DFT results

Y2CuAg3 (P4mm) by DFT-r2SCAN => electric field gradient (EFG) Vzz at copper nuclei -0.94 ×10²¹ V/m², copper electric field gradient (EFG) asymmetry parameter 0.00, modulus of the copper nuclear quadrupole coupling e²Qq/h 4.98 MHz, position of the highest-frequency peak in the copper NQR spectrum 2.49 MHz
ScCu2 (I4/mmm) by DFT-r2SCAN => electric field gradient (EFG) Vzz at scandium nuclei 0.50 ×10²¹ V/m², scandium electric field gradient (EFG) asymmetry parameter 0.00, modulus of the scandium nuclear quadrupole coupling e²Qq/h 2.65 MHz, position of the highest-frequency peak in the scandium NQR spectrum 0.567 MHz, electric field gradient (EFG) Vzz at copper nuclei -1.07 ×10²¹ V/m², copper electric field gradient (EFG) asymmetry parameter 0.00
Pd9In2Sn (P4/mmm) by DFT-r2SCAN => electric field gradient (EFG) Vzz at indium nuclei 0.39 ×10²¹ V/m², indium electric field gradient (EFG) asymmetry parameter 0.00, modulus of the indium nuclear quadrupole coupling e²Qq/h 7.26 MHz, position of the highest-frequency peak in the indium NQR spectrum 1.21 MHz, electric field gradient (EFG) Vzz at tin nuclei -0.69 ×10²¹ V/m², tin electric field gradient (EFG) asymmetry parameter 0.00
SrPu2S4 (Cmcm) by r²SCAN+rVV10 => electric field gradient (EFG) Vzz at strontium nuclei 5.60 ×10²¹ V/m², strontium electric field gradient (EFG) asymmetry parameter 0.34, modulus of the strontium nuclear quadrupole coupling e²Qq/h 41.3 MHz, position of the highest-frequency peak in the strontium NQR spectrum 6.81 MHz
Mn3Ni12In (P4/mmm) by DFT-r2SCAN => electric field gradient (EFG) Vzz at indium nuclei 1.10 ×10²¹ V/m², indium electric field gradient (EFG) asymmetry parameter 0.00, modulus of the indium nuclear quadrupole coupling e²Qq/h 20.5 MHz, position of the highest-frequency peak in the indium NQR spectrum 3.41 MHz
CaCo2BP (I4mm) by DFT-r2SCAN => electric field gradient (EFG) Vzz at calcium nuclei -1.78 ×10²¹ V/m², calcium electric field gradient (EFG) asymmetry parameter 0.00, modulus of the calcium nuclear quadrupole coupling e²Qq/h 1.75 MHz, position of the highest-frequency peak in the calcium NQR spectrum 0.376 MHz, electric field gradient (EFG) Vzz at cobalt nuclei 2.00 ×10²¹ V/m², cobalt electric field gradient (EFG) asymmetry parameter 0.08
MoNi15Zn4 (P4/mmm) by DFT-r2SCAN => electric field gradient (EFG) Vzz at molybdenum nuclei 2.45 ×10²¹ V/m², molybdenum electric field gradient (EFG) asymmetry parameter 0.00, modulus of the molybdenum nuclear quadrupole coupling e²Qq/h 1.30 MHz, position of the highest-frequency peak in the molybdenum NQR spectrum 0.390 MHz
Ti4Cu2Ga5 (P2/m) by DFT-r2SCAN => electric field gradient (EFG) Vzz at copper nuclei -3.00 ×10²¹ V/m², copper electric field gradient (EFG) asymmetry parameter 0.83, modulus of the copper nuclear quadrupole coupling e²Qq/h 16.0 MHz, position of the highest-frequency peak in the copper NQR spectrum 8.86 MHz
CaPt4Sn (F-43m) by DFT-r2SCAN => electric field gradient (EFG) Vzz at calcium nuclei 0.00 ×10²¹ V/m², electric field gradient (EFG) Vzz at tin nuclei 0.00 ×10²¹ V/m²
Li2BaZn2Si2 (R-3m) by DFT-r2SCAN => electric field gradient (EFG) Vzz at lithium nuclei -0.02 ×10²¹ V/m², electric field gradient (EFG) Vzz at barium nuclei -6.09 ×10²¹ V/m², barium electric field gradient (EFG) asymmetry parameter 0.00, modulus of the barium nuclear quadrupole coupling e²Qq/h 34.7 MHz, position of the highest-frequency peak in the barium NQR spectrum 17.4 MHz, electric field gradient (EFG) Vzz at zinc nuclei 10.1 ×10²¹ V/m²
K5H3F2 (C2/m) by DFT-r2SCAN => electric field gradient (EFG) Vzz at fluorine nuclei -0.168 ×10²¹ V/m², fluorine electric field gradient (EFG) asymmetry parameter 0.78
Ba5Ru2O9Br2 (P63/mmc) by DFT-r2SCAN => electric field gradient (EFG) Vzz at ruthenium nuclei -0.95 ×10²¹ V/m², ruthenium electric field gradient (EFG) asymmetry parameter 0.09, modulus of the ruthenium nuclear quadrupole coupling e²Qq/h 10.5 MHz, position of the highest-frequency peak in the ruthenium NQR spectrum 3.16 MHz, electric field gradient (EFG) Vzz at bromine nuclei 0.04 ×10²¹ V/m², bromine electric field gradient (EFG) asymmetry parameter 0.29
Y2CrRuO7 (Imma) by r²SCAN+U => electric field gradient (EFG) Vzz at chromium nuclei -2.72 ×10²¹ V/m², chromium electric field gradient (EFG) asymmetry parameter 0.27, modulus of the chromium nuclear quadrupole coupling e²Qq/h 9.88 MHz, position of the highest-frequency peak in the chromium NQR spectrum 5.00 MHz, electric field gradient (EFG) Vzz at ruthenium nuclei 8.03 ×10²¹ V/m², ruthenium electric field gradient (EFG) asymmetry parameter 0.24
NbI5 (P-1) by r²SCAN+rVV10 => electric field gradient (EFG) Vzz at niobium nuclei -5.32 ×10²¹ V/m², niobium electric field gradient (EFG) asymmetry parameter 0.66, modulus of the niobium nuclear quadrupole coupling e²Qq/h 41.2 MHz, position of the highest-frequency peak in the niobium NQR spectrum 6.62 MHz
MoMnPt6 (P4/mmm) by DFT-r2SCAN => electric field gradient (EFG) Vzz at manganese nuclei 1.07 ×10²¹ V/m², manganese electric field gradient (EFG) asymmetry parameter 0.00, modulus of the manganese nuclear quadrupole coupling e²Qq/h 8.55 MHz, position of the highest-frequency peak in the manganese NQR spectrum 2.56 MHz
Cu7Zn4Al (P-1) by DFT-r2SCAN => electric field gradient (EFG) Vzz at aluminum nuclei -0.51 ×10²¹ V/m², aluminum electric field gradient (EFG) asymmetry parameter 0.97, modulus of the aluminum nuclear quadrupole coupling e²Qq/h 1.79 MHz, position of the highest-frequency peak in the aluminum NQR spectrum 0.477 MHz
LaAgNb2O7 (I-4m2) by DFT-r2SCAN => electric field gradient (EFG) Vzz at silver nuclei 1.64 ×10²¹ V/m², silver electric field gradient (EFG) asymmetry parameter 0.00, electric field gradient (EFG) Vzz at lanthanum nuclei 3.59 ×10²¹ V/m², lanthanum electric field gradient (EFG) asymmetry parameter 0.00, modulus of the lanthanum nuclear quadrupole coupling e²Qq/h 17.9 MHz, position of the highest-frequency peak in the lanthanum NQR spectrum 3.84 MHz
Cs2AgTaS4 (Fddd) by r²SCAN+rVV10 => electric field gradient (EFG) Vzz at cesium nuclei 2.37 ×10²¹ V/m², cesium electric field gradient (EFG) asymmetry parameter 0.14, modulus of the cesium nuclear quadrupole coupling e²Qq/h 0.196 MHz, position of the highest-frequency peak in the cesium NQR spectrum 0.042 MHz, electric field gradient (EFG) Vzz at silver nuclei -5.17 ×10²¹ V/m², silver electric field gradient (EFG) asymmetry parameter 0.20
Tm2Au2Sn (P42/mnm) by DFT-r2SCAN => electric field gradient (EFG) Vzz at tin nuclei 4.54 ×10²¹ V/m², tin electric field gradient (EFG) asymmetry parameter 0.00
VCr3Al2C2 (P3m1) by DFT-r2SCAN => electric field gradient (EFG) Vzz at vanadium nuclei 1.86 ×10²¹ V/m², vanadium electric field gradient (EFG) asymmetry parameter 0.33, modulus of the vanadium nuclear quadrupole coupling e²Qq/h 2.33 MHz, position of the highest-frequency peak in the vanadium NQR spectrum 0.495 MHz
YZrAs2 (R-3m) by DFT-r2SCAN => electric field gradient (EFG) Vzz at arsenic nuclei -0.59 ×10²¹ V/m², arsenic electric field gradient (EFG) asymmetry parameter 0.00, modulus of the arsenic nuclear quadrupole coupling e²Qq/h 4.45 MHz, position of the highest-frequency peak in the arsenic NQR spectrum 2.23 MHz
La2Ir4GeAs3 (P-4m2) by DFT-r2SCAN => electric field gradient (EFG) Vzz at lanthanum nuclei -2.75 ×10²¹ V/m², lanthanum electric field gradient (EFG) asymmetry parameter 0.31, modulus of the lanthanum nuclear quadrupole coupling e²Qq/h 13.7 MHz, position of the highest-frequency peak in the lanthanum NQR spectrum 2.91 MHz, electric field gradient (EFG) Vzz at germanium nuclei -6.99 ×10²¹ V/m², germanium electric field gradient (EFG) asymmetry parameter 0.00
Y5Sn2Sb2 (Cmce) by r²SCAN+rVV10 => electric field gradient (EFG) Vzz at tin nuclei 10.6 ×10²¹ V/m², tin electric field gradient (EFG) asymmetry parameter 0.14, electric field gradient (EFG) Vzz at antimony nuclei -4.32 ×10²¹ V/m², antimony electric field gradient (EFG) asymmetry parameter 0.52, modulus of the antimony nuclear quadrupole coupling e²Qq/h 56.7 MHz, position of the highest-frequency peak in the antimony NQR spectrum 16.2 MHz
LaNiP2 (I-4m2) by DFT-r2SCAN => electric field gradient (EFG) Vzz at lanthanum nuclei 0.66 ×10²¹ V/m², lanthanum electric field gradient (EFG) asymmetry parameter 0.00, modulus of the lanthanum nuclear quadrupole coupling e²Qq/h 3.30 MHz, position of the highest-frequency peak in the lanthanum NQR spectrum 0.707 MHz, electric field gradient (EFG) Vzz at nickel nuclei 1.57 ×10²¹ V/m², nickel electric field gradient (EFG) asymmetry parameter 0.00